Dy2MnO7Sb (Imma) | PBE+U | lattice constant a 7.125 Å | lattice constant b 7.475 Å | lattice constant c 10.34 Å
O6TiZn2Zr (C2/m), under biaxial strain of +1% in the (001) plane | PBE | lattice constant a 12.82 Å | lattice constant b 3.199 Å | lattice constant c 6.692 Å | density 4.687 g/cm³ | mean distance to the nearest neighbour 1.959 Å | shortest distance from O to its first shell of neighbours 1.903 Å
Co (Fd-3m) | LDA | lattice constant a 6.314 Å | density 9.329 g/cm³ | mean distance to the nearest neighbour 2.361 Å; vs expt.: Co (α): density = 8.9 g/cm³ (293 K)
Li4AgCuBi2 (R3m) | PBE | lattice constant a 4.734 Å | lattice constant c 23.18 Å | density 6.833 g/cm³ | mean distance to the nearest neighbour 2.845 Å